Simulation summary

MACE-MPA-0 (machine-learned potential) predicts that Ta3Ag2 [I4/mmm] has an elastic constant C44 of 67.80 GPa, a Poisson's ratio from the Hill-averaged bulk and shear moduli of 0.354, a polycrystalline longitudinal sound velocity of 3.490 km s⁻¹, a S-wave velocity of the polycrystalline material of 1.659 km s⁻¹ and a Debye temperature derived from elastic moduli of 212.3 K.

r2SCAN gives Ta7Pd [Pm-3] a D_calc of 15.96 g/cm^3, an average nearest-neighbour interatomic distance of 2.690 Å, a unit-cell edge length a of 5.228 Å and a Pd-site bond length averaged over the 12 nearest neighbours of 2.923 Å.

GFN1-xTB (tight binding) gives InBi4Se7 [P-3m1] (+2% biaxial strain parallel to (0001), zero out-of-plane strain) a strain-induced change in total energy of 6.375 meV atom⁻¹ and a mean in-plane stress σ_∥ (positive = tensile) of 1.963 GPa.

r2SCAN+D3(BJ) gives C5H4P2O3Te2 [P-1] a hole effective mass m_h* harmonically averaged over directions of 1.271 mₑ.

Stillinger-Weber (force field) predicts that Cd4ZnS4Te [Imm2] (remark: without LO-TO splitting) has a top zone-centre optical mode of 428 cm⁻¹.

WC gives Au2HgSiS3Se [Cm] a calculated band gap of 0.64 eV.

In the lab, TeO2 (P41212) shows a refractive index of 2.27 (at 633 nm). HSE06+D3(BJ) gives TeO2 [P4_2/mbc] a strong-absorption edge at α = 10 × 10⁴ cm⁻¹ of 4.899 eV, a reflectance at 589 nm of 12.80 %, a refractive index n (λ = 589 nm) of 2.114, an extinction coefficient k at 589 nm of 0.000, a refractive index n (λ = 193 nm) of 2.488 and an extinction coefficient k at 193 nm of 1.436.

PBEsol predicts that CsHF2 [P6_3/mmc] has an electron effective mass m* of 0.56 mₑ.